DFT results

CrB-type zirconium monosilicide, neutral Zr-site vacancy (VZr), 24-atom cell, Zr-rich | DFT (LDA) (remark: doubtful: it includes the strain energy of another functional's geometry) | defect formation energy: 4.30 eV
scandium oxysulfide (Sc2O2S) [P63/mmc, #194], neutral Sc-site vacancy (VSc), 30-atom cell, from the pure elements | DFT-r2SCAN | defect formation energy: 11.84 eV
In5AlAs6 [P1, #1], neutral In-on-As antisite defect (InAs) (site 5 of 6), 24-atom cell, from the pure elements | r2SCAN+D3(BJ) (remark: doubtful) | defect formation energy: 2.39 eV
ordered TiSi0.5Ge0.5 [Pmmm, #47], neutral Ti-on-Si antisite defect (TiSi), 32-atom cell, from the pure elements | DFT-PBE | defect formation energy: 0.70 eV
SrAgAs [P63/mmc], neutral As-on-Ag antisite, 24-atom cell, from the pure elements | DFT (LDA) | defect formation energy: 0.65 eV
ordered Mg0.5Zn0.5O [P-4m2, #115], neutral Zn-site vacancy (VZn), 32-atom cell, from the pure elements | MACE-MPA-0+D3(BJ) (machine-learned potential) | defect formation energy: 4.69 eV
Heusler TiFe2Sn [Fm-3m], neutral Sn-on-Ti antisite, 32-atom cell, from the pure elements | rSCAN (remark: doubtful: it includes the strain energy of another functional's geometry) | defect formation energy: 2.72 eV
YSc2In3N6 [P3m1, #156], neutral In-site vacancy (VIn) (site 1 of 3), 36-atom cell, from the pure elements | DFT-PBEsol | defect formation energy: 4.86 eV
trigonal Te [P3221], neutral Te vacancy, 27-atom cell, from the pure elements | DFT-PBE (remark: doubtful) | defect formation energy: 1.04 eV [experiment: Te (P3121): vacancy formation energy 0.8 eV (single crystal, approximate, from quenched-in acceptor concentration attributed to vacancies, quenching)]
GaAlO3 [Cm, #8], neutral Ga-site vacancy (VGa) (6-fold site), 30-atom cell, from the pure elements | DFT (LDA) (remark: doubtful: it includes the strain energy of another functional's geometry) | defect formation energy: 10.13 eV
Ge2SiC [P3m1, #156], neutral Ge-on-C antisite defect (GeC), 36-atom cell, from the pure elements | DFT (LDA) (remark: doubtful: it includes the strain energy of another functional's geometry) | defect formation energy: -2.71 eV
ordered Sn0.5Ge0.5 [P3m1, #156], neutral Sn-site vacancy (VSn) (site 1 of 4), 32-atom cell, Ge-rich | DFT (LDA) | defect formation energy: 2.37 eV
Y2PCl3 [P4/mmm, #123], neutral Y-site vacancy (VY), 24-atom cell, from the pure elements | DFT-r2SCAN | defect formation energy: 5.82 eV
ordered Mg0.2Zn0.8O [R3m, #160], neutral O-site vacancy (VO) (site 1 of 5), 30-atom cell, from the pure elements | DFT-PBEsol | defect formation energy: 3.86 eV
ordered Ga0.5Al0.5N [Pmc21, #26], neutral Ga-site vacancy (VGa), 32-atom cell, from the pure elements | MACE-MPA-0 (machine-learned potential) | defect formation energy: 6.89 eV
Ru2CoNiAl4 [R-3m, #166], neutral Al-on-Co antisite defect (AlCo), 32-atom cell, from the pure elements | PET-OMat-S (machine-learned potential) | defect formation energy: 1.36 eV
Sb3As [R-3m], neutral Sb vacancy, under +1.5% of biaxial strain in the (0001) plane, 32-atom cell, As-rich | PET-MAD-S 1.6 (machine-learned potential) | defect formation energy: 1.35 eV
zinc-blende AlP [F-43m], neutral P-on-Al antisite, 54-atom cell, P-rich | vdW-DF-C09 (remark: doubtful: it includes the strain energy of another functional's geometry) | defect formation energy: 1.70 eV
beta-beryllia, neutral O-site vacancy (VO), 32-atom cell, O-rich | DFT-PBEsol | defect formation energy: 7.43 eV
WMoCuAl5 [P4/mmm, #123], neutral W-on-Al antisite defect (WAl) (next to 8 Al and 4 W), 32-atom cell, from the pure elements | DFT (LDA) (remark: doubtful: it includes the strain energy of another functional's geometry) | defect formation energy: 1.51 eV
titanium(IV) sulfide (TiS2) [P-3m1, #164], neutral O interstitial defect (O_{i}), 27-atom cell, S-rich | SevenNet-l3i5 (machine-learned potential) (remark: doubtful: it includes the strain energy of another functional's geometry) | defect formation energy: -0.01 eV
Ba2CuO2Br [R-3m, #166], neutral Ba-site vacancy (VBa), 24-atom cell, from the pure elements | WC (remark: doubtful: it includes the strain energy of another functional's geometry) | defect formation energy: 7.03 eV
ordered Sn0.125Ge0.875 [Amm2, #38], neutral Ge-site vacancy (VGe) (site 3 of 5), 32-atom cell, Sn-rich | SevenNet-0 (machine-learned potential) | defect formation energy: 0.61 eV
Ge6Si [C2/m], neutral Ge vacancy (site 2 of 6), 42-atom cell, Si-rich | DFT-PBE (remark: doubtful) | defect formation energy: 2.32 eV